Calculated properties

The reaction N-H* + SiH2Cl2 → N-SiH2Cl* + HCl (first ligand exchange) on Si(100)-(2×1) with NH2-Si-Si-H dimers, all oriented the same way along the row (in-plane supercell area 1.18 nm²) was studied in RPBE//r2SCAN+rVV10 (remark: r2SCAN+rVV10 missed its lab check on barriers; a barrierless path may exist; a lower path may exist; the saddle covers only part of the step), where its activation energy with respect to the adsorbed reactant equals 0.55 eV.
The reaction O-H* + ZrCp(NMe2)3 → O-Zr(C5H5)(NMe2)2* + HNMe2 (first ligand exchange) on hydroxylated bixbyite In2O3(111), OH_br density = 3.4 nm⁻² (br = bridging) (in-plane supercell area 1.78 nm²) was studied in HSE06-D3(BJ)//r2SCAN+rVV10 (remark: r2SCAN+rVV10 missed its lab check on barriers; a barrierless path may exist), where its activation energy with respect to the adsorbed reactant equals 0.07 eV, its saddle-point energy relative to the separated reactants equals -1.69 eV and its Eb,rev referenced to the adsorbed products equals 0.19 eV.
The reaction SiH3* + H* → SiH4(g) (recombinative desorption) at an adatom and the nearest rest atom (N-SiH3 and Al-H) on otherwise H-terminated AlN(0001)-(2×2) with N adatoms (in-plane supercell area 1.00 nm²) was studied in r2SCAN+rVV10 (remark: this method missed its lab check on barriers), where its energy barrier equals 2.93 eV, its Eb,rev referenced to the adsorbed products equals 0.06 eV and its Ea,overall incl. desorption (largest energy increase from any state to a later one) equals 3.46 eV.
Within r2SCAN+rVV10, the reaction In-O-H* + SiCl4 → In-O-SiCl3* + HCl (next cycle's ligand exchange; following O-H* + InMe3 → O-InMe2* + CH4 and then O-InMe2* + H2O → O-InMe(OH)* + CH4 and then O-InMe(OH)* + H2O → O-In(OH)2* + CH4; the grafted In is bonded to one O and one OH of the surface) on low-cristobalite SiO2(101) carrying 4.9 single (Q³) SiOH groups per 100 Å² (A_cell = 1.63 nm²) (remark: this method missed its lab check on barriers; a lower path may exist; other bonds change too; the starting surface has a lower form) is found to have an E_act, referenced to an intermediate of 1.17 eV, a relative energy of the TS (separated reactants = 0) of -0.17 eV and an activation energy of the back reaction from an intermediate of 1.36 eV.
Within rev-vdW-DF2//r2SCAN+rVV10, the etch step *Ti + *I → TiI(g) (the Ti is an adatom, and takes I from the terrace) on Ti(0001) with 0.8×10¹⁴ I/cm² on its terrace (1.19 nm² slab cell) (remark: not checked against measurements; its electronic state is in doubt; r2SCAN+rVV10's magnetism here may be an artefact) is found to have a reaction barrier of 0.02 eV and a reverse barrier height referenced to the adsorbed products of 0.12 eV.
Within r2SCAN on r2SCAN+rVV10 geometries, the reaction Si-Si + CH3OH → Si-OCH3 + H-Si of one molecule with one Si-Si bond in hydrogenated a-SiC containing 42 atom % H (Si40C44H60 supercell) (via the lowest-energy TS located among the bonds studied) (remark: barely checked against measurements; the glass is a bond-switching model; probably about 0.2 eV too low, to judge by coupled cluster on molecules) is found to have an activation energy Ea from the lowest-energy pre-reaction state at the bond of 1.69 eV.
The etch step (*N)2(*NH)SiF + COF2(g) → (*N)2SiF2 + *NH(COF) (COF2 breaking the Si-N back bond (to *NH)) on β-Si3N4(0001) with 6.0 F and 6.0 NH per nm² (1.50 nm² cell) was studied in RPBE//r2SCAN+rVV10 (remark: r2SCAN+rVV10 missed its lab check on barriers), where its reaction barrier measured from the adsorbed initial state equals 3.14 eV, its relative TS energy (separated reactants = 0) equals 3.29 eV, its backward barrier equals 0.36 eV and its overall Ea (max. rise from any state to a later state) equals 3.29 eV.
The reaction Si-O + H2S → Si-SH + H-O of one molecule with one Si-O bond in amorphous HfSiO4 (at the bond with the lowest transition state found) was studied in r2SCAN+rVV10 (remark: barely checked against measurements; a learned potential made the glass; probably about 0.2 eV too low, to judge by coupled cluster on molecules; the search is unsure in glasses with a metal; the molecule may have easier ways to react; the attacked bond doesn't fully break; a higher saddle may lie on the way; includes the molecule's move from another atom, where it may react more easily), where its activation energy Ea from the lowest-energy pre-reaction state at the bond equals 0.58 eV.